MFM capacitor of tetragonal (P4mm) PbZr0.5Ti0.5O3 (001) with its Co-terminated CoAl(001) top and bottom electrodes shorted, 17 cation planes thick, ending in (Zr,Ti)O2, ordered alloy, CsCl-type CoAl strained to fit the film, abrupt single-domain model, at the interface that the polarization points away from | r2SCAN+rVV10 (remark: not checked against measurements) | areal density of contacts from the film's Ti to the electrode's Co 12.6 per nm² | shortest length of contacts from the film's Ti to the electrode's Co 2.97 Å | mean length of contacts from the film's Ti to the electrode's Co 2.97 Å | areal density of contacts from the film's Zr to the electrode's Al 3.1 per nm² | shortest length of contacts from the film's Zr to the electrode's Al 3.42 Å | mean length of contacts from the film's Zr to the electrode's Al 3.42 Å